First-principles data

At the r²SCAN level, tetragonal IrRhMn2 (space group I4/mmm, no. 139) shows an average QTAIM atomic volume of Mn of 10.0 Å³, an average QTAIM atomic volume of Rh of 15.8 Å³ and an average QTAIM atomic volume of Ir of 18.4 Å³. According to r²SCAN, orthorhombic Al3Sc7 (space group Immm, no. 71) has an average QTAIM atomic volume of Sc of 15.0 Å³ and an average QTAIM atomic volume of Al of 35.7 Å³. According to r²SCAN+rVV10, Rb3NdAc2S6 (space group C2/m) has an average QTAIM atomic volume of Rb of 28.8 Å³, an average QTAIM atomic volume of Nd of 19.7 Å³, an average QTAIM atomic volume of Ac of 25.1 Å³ and an average QTAIM atomic volume of S of 36.6 Å³. According to r²SCAN, monoclinic GaPt2Sc2Ge3 (space group Cm, no. 8) has an average QTAIM atomic volume of Sc of 11.4 Å³, an average QTAIM atomic volume of Pt of 23.1 Å³, an average QTAIM atomic volume of Ga of 16.5 Å³ and an average QTAIM atomic volume of Ge of 17.9 Å³. According to r²SCAN, LaAu4Sb (space group F-43m) has an average QTAIM atomic volume of La of 20.8 Å³, an average QTAIM atomic volume of Au of 20.7 Å³ and an average QTAIM atomic volume of Sb of 27.0 Å³. At the r²SCAN level, monoclinic Zn11Mg17Si (space group Cm, no. 8) shows an average QTAIM atomic volume of Mg of 7.8 Å³, an average QTAIM atomic volume of Zn of 32.7 Å³ and an average QTAIM atomic volume of Si of 34.3 Å³. At the r²SCAN+rVV10 level, monoclinic Ag2BaGeSe2S2 (space group C2, no. 5) shows an average QTAIM atomic volume of Ag of 21.7 Å³, an average QTAIM atomic volume of Ba of 26.6 Å³, an average QTAIM atomic volume of Ge of 13.7 Å³, an average QTAIM atomic volume of Se of 30.1 Å³ and an average QTAIM atomic volume of S of 27.5 Å³. At the r²SCAN+rVV10 level, tetragonal In2LiKBr8 (space group I-4m2, no. 119) shows an average QTAIM atomic volume of K of 20.5 Å³, an average QTAIM atomic volume of Li of 5.2 Å³, an average QTAIM atomic volume of In of 19.3 Å³ and an average QTAIM atomic volume of Br of 43.5 Å³. At the r²SCAN level, BaMg3Rh2 (space group P6/mmm) shows an average QTAIM atomic volume of Ba of 28.9 Å³, an average QTAIM atomic volume of Mg of 8.3 Å³ and an average QTAIM atomic volume of Rh of 39.3 Å³. According to r²SCAN, LaCu2Sn (space group P63/mmc) has an average QTAIM atomic volume of La of 22.1 Å³, an average QTAIM atomic volume of Cu of 17.5 Å³ and an average QTAIM atomic volume of Sn of 26.2 Å³. At the r²SCAN level, rock-salt zirconium mononitride shows an average QTAIM atomic volume of Zr of 11.5 Å³ and an average QTAIM atomic volume of N of 12.6 Å³. At the r²SCAN+rVV10 level, triclinic C12H11BrN2O (space group P-1, no. 2) shows an average QTAIM atomic volume of C of 9.8 Å³, an average QTAIM atomic volume of H of 6.3 Å³, an average QTAIM atomic volume of O of 16.7 Å³, an average QTAIM atomic volume of N of 13.8 Å³ and an average QTAIM atomic volume of Br of 37.4 Å³.